First-principles data

TiN [Fm-3m], [11-2]-oriented open step on the titanium-terminated (111) face, monolayer-high unreconstructed step from the (243) vicinal surface, terrace width 8.9 Å, second most stable edge termination in PBEsol for μ midway between the elemental limits, lowest-coordinated edge atom Ti (CN 2), stoichiometric; r²SCAN+rVV10 on rescaled PBEsol geometries (remark: run without spin, though a magnetic state lies lower; such dipoles came out smaller than the few measured ones); electric dipole moment of one repeat length of step (positive for work function change ΔΦ < 0) 1.117 D